Computed values

transition-state theory on PBE0-D3(BJ) gives the gas-phase reaction TiCl3(NHiPr) → TiHCl3 + HN=CMe2 (remark: not checked against measurements; the saddle lies below the separated products) a log10 of the first-order rate coefficient at the high-pressure limit, in s⁻¹, at 200 °C of -6.4, a log10 of the first-order rate coefficient at the high-pressure limit, in s⁻¹, at 300 °C of -2.9 and a log10 of the first-order rate coefficient at the high-pressure limit, in s⁻¹, at 400 °C of -0.5. transition-state theory on r²SCAN-D4//PBE0-D3(BJ) gives the gas-phase reaction SiF3(NHtBu) → SiF3(NH2) + Me2C=CH2 (remark: not checked against measurements) a log10 of the first-order rate coefficient at the high-pressure limit, in s⁻¹, at 200 °C of -14.2, a log10 of the first-order rate coefficient at the high-pressure limit, in s⁻¹, at 300 °C of -9.3 and a log10 of the first-order rate coefficient at the high-pressure limit, in s⁻¹, at 400 °C of -5.9. transition-state theory on ωB97M(2)//PBE0-D3(BJ) predicts that the gas-phase reaction GaH2Et → GaH + C2H6 (remark: not checked against measurements) has a log10 of the first-order rate coefficient at the high-pressure limit, in s⁻¹, at 200 °C of -13.7, a log10 of the first-order rate coefficient at the high-pressure limit, in s⁻¹, at 300 °C of -9.0 and a log10 of the first-order rate coefficient at the high-pressure limit, in s⁻¹, at 400 °C of -5.8. transition-state theory on ωB97M(2)//PBE0-D3(BJ) gives the gas-phase reaction BH2(OEt) → BH2(OH) + C2H4 (remark: not checked against measurements) a log10 of the first-order rate coefficient at the high-pressure limit, in s⁻¹, at 200 °C of -16.3, a log10 of the first-order rate coefficient at the high-pressure limit, in s⁻¹, at 300 °C of -11.0 and a log10 of the first-order rate coefficient at the high-pressure limit, in s⁻¹, at 400 °C of -7.3.